optB88-vdW//rev-vdW-DF2 predicts that N(CH₃)₃ on Al-terminated gamma-TiAl(110) (remark: the same calculation in rev-vdW-DF2 missed its lab check) has an adsorption energy (negative if bound) of -1.12 eV and a formation energy (against CH4(g), NH3(g) and H2(g)) of 1.49 eV. LAK on r²SCAN geometries predicts that a Ga atom (bonded to 4 O at 1.84 to 1.89 Å) in amorphous phase of In-Ga-Zn-O with 4:2:3 cation stoichiometry (no defects, quench #1) (remark: such values missed their lab check; a learned potential made the glass) has a quadrupole coupling C_Q of ⁷¹Ga of -17.8 MHz. transition-state theory on optB88-vdW//r²SCAN+rVV10 predicts that the reaction [C4H7O]* + Hf(MeCp)2Me(OMe) → Me* + [C4H7O]Hf(MeCp)2(OMe)* (Hf(MeCp)2Me(OMe) = methoxo(methyl)bis(methylcyclopentadienyl)hafnium) at a full inhibitor layer of butanal (bound by butanal → C4H7O* + ½ H2; 3.8 per nm²) on clean Ru(0001) (1.57 nm² supercell, gas pressure 10 Pa) (remark: not checked against measurements; a product has no bond to the surface, and might desorb; an unconfirmed saddle; the product can fall back, so it assumes a further step that takes 1 s; with estimated vibrations) has a log10 of the net rate per site in s⁻¹, ignoring competing reactions (150 °C) of -9.6, a log10 of the net rate per site in s⁻¹, ignoring competing reactions (250 °C) of -8.6 and a log10 of the net rate per site in s⁻¹, ignoring competing reactions (350 °C) of -7.9. ωB97M-V without VV10//ωB97X-D3(BJ) gives gaseous WO2S (name: dioxosulfidotungsten) (remark: not checked against measurements) a mean static electronic polarizability of 9.81 Å³. RPBE//rev-vdW-DF2 gives wurtzite AlN (P63mc) (remark: not checked against measurements) a harmonic enthalpy of formation at 298 K (from solid Al and N2 gas at 1 bar) of -1.193 eV/atom. RPBE//rev-vdW-DF2 predicts that the surface reaction HBr(ads) → Br(ads) + H(ads) on Al-terminated Al₃Ta(110) has an activation barrier from the adsorbed reactant of 0.17 eV and an energy of the transition state relative to the gas-phase reactant of 0.14 eV. ωB97M-V//ωB97X-D3(BJ) gives the gas-phase abstraction pathway from Zn(CH₃)₂ + H to Zn(CH₂)(CH₃) + H₂ a reaction enthalpy at 298 K of -11.9 kJ/mol, a Gibbs energy of reaction at 100 °C and 1 bar of -20.8 kJ/mol, a Gibbs energy of reaction at 200 °C and 1 bar of -23.4 kJ/mol, a Gibbs energy of reaction at 300 °C and 1 bar of -26.1 kJ/mol and a Gibbs energy of reaction at 400 °C and 1 bar of -28.9 kJ/mol. r²SCAN on r²SCAN+rVV10 geometries gives an S atom (in C4H4S; bonded to C, and to 2 Rh of the surface) of reacted thiophene (rearranged) on clean Rh(111) (surface coverage 1.01 nm⁻²) (remark: other products may be lower) a Bader charge of S (ground state) of -0.05 e, a Bader charge of S (with the core hole, counting its charge) of -0.19 e and an adsorbate's gain of Bader electrons with the core hole (which overstates the charge transfer) of 0.97. transition-state theory on r²SCAN+rVV10 (no better than guessing on published processes) gives the initial uptake of (2,4-dimethylpentadienyl)(ethylcyclopentadienyl)ruthenium after the inhibitor pyridine (100 Pa; a layer with a one-molecule gap in each cell wherever it stays) on bare TiN(100) versus amorphous Si3N4 with 4.3 NH2 and 4.3 NH per nm² (precursor at 10 Pa) (remark: this method missed its lab check on sticking probabilities; first steps on ideal surfaces, not a film's selectivity; one patch of a glass that a learned potential made; the limits are for a further step that takes 1 s or no time; the slab has a lower form; this approach missed its lab check on selectivity; uptake on Si3N4 may be too low; uptake on TiN(100) may be too low) a lower limit of log10 of the uptake rate on TiN(100) over that on Si3N4 (150 °C) of -62.5 and a upper limit of log10 of the uptake rate on TiN(100) over that on Si3N4 (150 °C) of -54.8. HSE06 predicts that Mg on In's site next to a vacancy of O in bixbyite In2O3 (Ia-3) (in its lowest form at each charge) (remark: the supercell may bias an open shell's anisotropy; not checked against measurements) has a slope of the formation energy with tensile biaxial strain in the (001) plane (charge +2, Fermi level at the valence band top, minimum over orientations) of -17 meV/%, a slope of the formation energy with tensile biaxial strain in the (001) plane (charge +2, Fermi level at the valence band top, maximum over orientations) of 63 meV/%, a slope of the formation energy with tensile strain under uniaxial stress along [110] (charge +2, Fermi level at the valence band top, minimum over orientations) of -34 meV/% and a slope of the formation energy with tensile strain under uniaxial stress along [110] (charge +2, Fermi level at the valence band top, maximum over orientations) of 50 meV/%. r²SCAN on r²SCAN+rVV10 geometries predicts that a surface Al atom (bonded to 3 O, and to N of the adsorbate; 0.5 Å above the adsorbate-free surface's top heavy atom) beside the adsorbed product of the step SiMe3(NMe2) → SiMe3* + NMe2* on pristine (0001) facet of α-phase Al₂O₃ (surface coverage 0.73 nm⁻²) (remark: the product may have lower forms) has a Bader charge of Al (ground state) of 2.47 e and a Bader charge of Al (with the core hole, counting its charge) of 2.93 e. r²SCAN+rVV10 predicts that a 5-layer stack of WSe2 in AbA BaB AcA CbC BcB stacking (sites lettered from the bottom, anions in capitals) (remark: not checked against measurements) has a mean electrostatic potential at layer 5's atoms minus layer 4's (from the bottom) of -8.0 mV and an electron transfer upward from layer 4 to layer 5 of 0.08 ×10¹² cm⁻². HSE06 on r²SCAN geometries predicts that an O atom (bonded to 3 In at 2.08 to 2.09 Å) in amorphous In-Ga-Zn oxide (In:Ga:Zn = 2:2:1) (defect-free, quenched sample 2) (remark: such values missed their lab check; a learned potential made the glass) has a quadrupole coupling C_Q of ¹⁷O of 5.87 MHz. LDA gives Al-substituted rutile TiO₂ (16-f.u. supercell, 2 Al_Ti, 1 oxygen vacancy) ((110) film with in-plane lattice fixed to MoO₂, most favorable arrangement found, P1 symmetry, a ≤ b in the ideal rutile frame, one domain, fixed-cell response at 0 K) (remark: the same calculation in r2SCAN+rVV10 missed its lab check; the rutile cell can't hold a distortion that may lower it; functionals disagree on whether it's polar; for one orientation of the dopants; the cell is polar, so this may be a frozen ferroelectric's response; r2SCAN+rVV10 missed a lab check of how strain shifts anatase's soft mode; undoped rutile TiO2 comes out much too soft) a polarization induced by 1 MV/cm (normal to the film, in the softer sense) of 3.86 μC/cm² and an energy density stored at 1 MV/cm (normal to the film, in the softer sense) of 1.92 J/cm³. ωB97M-V//PBE0-D3(BJ) predicts that the gas-phase reaction Si(OH)3 → Si(OH)2 + OH (remark: not checked against measurements) has a bond dissociation enthalpy at 298 K of 314.1 kJ/mol, a Gibbs energy of reaction at 298 K and 1 bar of 274 kJ/mol, a Gibbs energy of reaction at 500 K and 1 bar of 246 kJ/mol and a Gibbs energy of reaction at 700 K and 1 bar of 219 kJ/mol. rev-vdW-DF2//r²SCAN+rVV10 gives the etch step *SnF + HF(g) → *SnF-F + H (on 1 O) (HF splitting its H-F bond) on fluorinated rutile SnO2(110), with 4.7 terminal F and 4.7 bridging F per nm² (1.29 nm² cell) (remark: not checked against measurements; sensitive to the slab's thickness) an adsorption energy before reaction (negative if bound) of -0.34 eV and a reaction energy (from the separated reactants to the product) of 1.16 eV. HSE06 ΔSCF on r²SCAN geometries predicts that a complex of substitutional S and H in an interstitial position in cubic C (Fd3̄m) (charge +1, atom: C with 3 C at 1.51 to 1.56 Å and 1 S at 1.71 Å, 1.7 Å from the defect) (remark: such values missed their lab check) has a core-level C 1s binding-energy shift (relative to the perfect crystal) of 0.98 eV. r²SCAN ΔSCF on r²SCAN+rVV10 geometries gives a C atom (bonded to 2 H, C and In; one of 2 alike) of intact adsorbed InEt3 on bare amorphous InGaZnO4 (coverage 0.86 per nm²) (remark: not checked against measurements; one small patch, and a learned potential made the glass; at best metastable, as a reacted form is lower) a core-level C 1s binding-energy shift (relative to C bonded to 2 H, C and In in gaseous InEt3) of -0.10 eV, an initial-state part of the C 1s shift (relative to C bonded to 2 H, C and In in gaseous InEt3) of 0.79 eV and a final-state (screening) part of the C 1s shift (relative to C bonded to 2 H, C and In in gaseous InEt3) of -0.89 eV. RPBE at r²SCAN's lattice gives Ge on Si's site next to interstitial H in beta-Si3N4 (P63/m) (charge +1, C1 symmetry) a bond length H-N (at the defect) of 1.082 Å and a distance H···N (to the nearest acceptor that the defect's H faces) of 1.617 Å. LAK on r²SCAN geometries predicts that an O atom (bonded to 1 In, 1 Ga and 1 Zn at 1.89 to 2.08 Å) in amorphous In-Ga-Zn oxide (In:Ga:Zn = 1:1:2) (defect-free, quenched sample 5) (remark: such values missed their lab check; a learned potential made the glass; the sign means little, as η is near 1) has a quadrupole coupling C_Q of ¹⁷O of 3.90 MHz. HSE06 predicts that a Si vacancy in 3C-SiC (F4̄3m) (M_tot = 1 μ_B at q = +1, M_tot = 0 μ_B at q = 0) (remark: the same atoms are lower as another defect; may be a broken-symmetry spin state; the spin is unsure; such barriers missed their lab check, and real ones can be far lower) has a classical capture barrier from the configuration-coordinate curves (hole capture at charge 0) of 0.02 eV and a Marcus capture barrier (hole capture at charge 0) of 0.02 eV. r²SCAN+rVV10 predicts that SiH3 adsorbed on a free monolayer of MoS2 (coverage 0.72 per nm², intact) (remark: the gap nearly closes, so it's sensitive to the cell and method) has a deformation energy of the surface of 0.25 eV, a deformation energy of the adsorbate of 0.01 eV, an interaction energy of the deformed adsorbate and surface of -0.76 eV, a nonlocal dispersion term of the adsorption energy of -0.20 eV, a zero-point energy change on adsorption of 0.12 eV and a highest harmonic wavenumber of the adsorbate of 2276 cm-1. r²SCAN+rVV10 gives tetragonal (P42/nmc) Hf0.5Zr0.5O2 with Ti on 6.25% of the cation sites (clamped to the polar phase's (111) plane at -3% biaxial strain, in its own lowest orientation, one quasi-random Hf15Zr15Ti2O64 cell) (remark: the tetragonal cell is distorted, and is tetragonal only on average) a density of 7.923 g/cm³ and an effective polar phonon frequency of 279 cm-1. ωB97X-D3(BJ) gives the transition state of the gas-phase reaction CoCp(CO) + SiH3OH → CoH(OSiH3)Cp(CO) (singlet path; second reactant: a molecular model of a lone silanol, in its smallest model; surface modeled: silica) a H-O distance (breaking bond) of 1.40 Å, a H-O Mayer bond order (breaking bond) of 0.24, a Co-H distance (forming bond) of 1.47 Å, a Co-H Mayer bond order (forming bond) of 0.63, a Co-O distance (forming bond) of 1.93 Å and a Co-O Mayer bond order (forming bond) of 0.56. r2SCAN gives interstitial H in amorphous Ga2O3 (remark: a learned potential made the glass; not checked against measurements) a standard deviation over sites of the lowest single-hop barrier (charge +1, the proton moves to another O) of 0.21 eV and a standard deviation over sites of the lowest single-hop barrier (charge -1, from H on metal to a hydroxyl) of 0.40 eV. PBEsol predicts that monoclinic (P21/c) HfO2 with Ba on 3.12% of the cation sites and compensating vacancies on 1.56% of the O sites (clamped to the polar phase's (001) plane at +1% biaxial strain, in its own lowest orientation, one quasi-random Hf31BaO63 cell) (remark: not checked against measurements) has an energy relative to the polar Pca21 film of -42.6 meV per formula unit. r2SCAN gives the 10 O atoms (those within 4 Å of the defect) at an O vacancy holding one H (charge -1; as H on metal; the missing O was bonded to 2 Ga and 1 Zn; nearest metals Zn at 1.9 Å, Ga at 2.0 Å, Ga at 2.7 Å, Ga at 3.2 Å and In at 3.4 Å) in amorphous phase of In-Ga-Zn-O with 1:3:2 cation stoichiometry (remark: not checked against measurements; a learned potential made the glass; metals trap two of the electrons, and in HSE06 such forms are almost never as stable as charge +1; without the cell's charged background, about 0.2 eV higher per unit of positive charge) a mean initial-state O 1s binding-energy shift (relative to the same atoms without the defect) of -0.13 eV. optB88-vdW//rev-vdW-DF2 predicts that CHCHCC adsorbed on Al/Rh-terminated RhAl(110) (remark: the same calculation in rev-vdW-DF2 missed its lab check) has a formation energy (against CH4(g) and H2(g)) of 5.93 eV. HSE06 predicts that a Si atom (bonded to 2 O at 1.65 to 1.66 Å and 2 Si at 2.32 to 2.35 Å; 0.7 Å from the defect's centre; 0.9 Å into the Si from the interface) at a regular Si-Si bond with added H (charge -1; 0.5 Å into the Si from the interface) in a stack of Si(001) with an overlayer of SiO₂ (model 3) (remark: one small model of the interface; the passivant doesn't stay bonded at the defect; the named bond stays whole, and another breaks) has an intrinsic-atomic-orbital (IAO) charge of Si (ground state) of 1.02 e. r²SCAN ΔSCF on HSE06 geometries gives a Ge atom (bonded to 4 Ge at 2.44 to 2.49 Å; 1.9 Å into the Ge from the interface) in a stack of SiO2 on Ge(001) (remark: atoms' shifts narrowly missed their lab check; one small model of the interface) a core-level Ge 2p binding-energy shift (relative to the mean line inside the Ge) of -0.03 eV. rev-vdW-DF2//r²SCAN+rVV10 predicts that the reaction Ru(EtCp)2 → C14H17Ru* + H* (by C-H scission; Ru(EtCp)2 = bis(ethylcyclopentadienyl)ruthenium) on bare WC(0001), ending in W (simulation cell cross-section 0.88 nm²) (remark: not checked against measurements) has a reaction energy (from the separated reactants to the adsorbed products) of -3.48 eV. PBEsol gives Ta substituting for Mo in C11b MoSi₂ (remark: not checked against measurements) a lowest principal value of the elastic dipole (positive if it expands the crystal) of 2.9 eV, a middle principal value of the elastic dipole (positive if it expands the crystal) of 2.9 eV and a highest principal value of the elastic dipole (positive if it expands the crystal) of 7.0 eV.